Calculated properties

r2SCAN predicts that Ca2NiSbO6 [Fm-3m] has a mass per unit volume of 5.198 g/cm^3, an average nearest-neighbour interatomic distance of 2.064 Å, a lattice parameter a of 7.695 Å and an average distance d_avg from Ca to the 12 nearest atoms of 2.721 Å.
r2SCAN gives stannite InZn2CuS4 a mass per unit volume of 4.457 g/cm^3, an average nearest-neighbour interatomic distance of 2.335 Å, a lattice parameter a of 5.454 Å, a c-axis length of 10.96 Å and an average distance from the In site to its 4 nearest neighbors of 2.475 Å.
r2SCAN predicts that Zn2BeTe3 [Cmc21, orthorhombic] has a mass per unit volume of 5.471 g/cm^3, an average nearest-neighbour interatomic distance of 2.515 Å, a lattice parameter a of 12.60 Å, a b of 7.278 Å, a c-axis length of 6.919 Å and an average distance from the Zn site to its 4 nearest neighbors of 2.645 Å.
PBEsol gives SnAgI3 [P1, triclinic] a mass per unit volume of 5.640 g/cm^3 and an average distance from the I site to its first coordination shell of 3.065 Å.
r2SCAN predicts that Zr3Ni2Ga [P4/mmm] has a mass per unit volume of 7.455 g/cm^3, an average nearest-neighbour interatomic distance of 2.779 Å, a lattice parameter a of 3.113 Å, a c-axis length of 10.59 Å and an average distance from the Zr site to its first coordination shell of 2.963 Å.
r2SCAN gives PbMo3 [Pm-3n, cubic] a mass per unit volume of 12.03 g/cm^3, an average nearest-neighbour interatomic distance of 2.652 Å, a lattice parameter a of 5.151 Å and an average distance from the Pb site to its 12 nearest neighbors of 2.880 Å.
r2SCAN gives Co2LaSiGe [I4mm, tetragonal] a mass per unit volume of 7.190 g/cm^3, an average nearest-neighbour interatomic distance of 2.456 Å, an average distance d_avg from Ge to the 4 nearest atoms of 2.346 Å and an average distance d_avg from Si to the 4 nearest atoms of 2.260 Å.
r2SCAN predicts that CuAu-type In0.5Ga0.5As has a mass per unit volume of 5.437 g/cm^3, an average nearest-neighbour interatomic distance of 2.518 Å, a lattice parameter a of 4.152 Å, a c-axis length of 5.923 Å and an average distance from the As site to its 4 nearest neighbors of 2.552 Å.
PBEsol predicts that SnCu4Mg4Sb3 [P-43m, cubic] has a mass per unit volume of 5.943 g/cm^3, an average nearest-neighbour interatomic distance of 2.663 Å, a lattice parameter a of 6.157 Å, an average distance d_avg from Sn to the 4 nearest atoms of 2.657 Å and an average distance d_avg from Sb to the 4 nearest atoms of 2.669 Å.
PBEsol predicts that Ca2PCl [R-3m, rhombohedral] has a mass per unit volume of 2.470 g/cm^3, an average nearest-neighbour interatomic distance of 2.852 Å, a lattice parameter a of 4.135 Å, a c-axis length of 19.97 Å and an average distance from the Cl site to its 6 nearest neighbors of 3.043 Å.
r2SCAN gives WMoNb3 [Cmcm, orthorhombic] a mass per unit volume of 10.91 g/cm^3, an average nearest-neighbour interatomic distance of 2.776 Å, a lattice parameter a of 4.573 Å, a b of 16.25 Å, a c-axis length of 4.573 Å and an average distance d_avg from Mo to the 8 nearest atoms of 2.788 Å.
r2SCAN predicts that Zn3AuAg2 [R-3m, rhombohedral] has a mass per unit volume of 10.56 g/cm^3, an average nearest-neighbour interatomic distance of 2.700 Å, a lattice parameter a of 5.109 Å, a c-axis length of 12.70 Å and an average distance from the Ag site to its 16 nearest neighbors of 3.044 Å.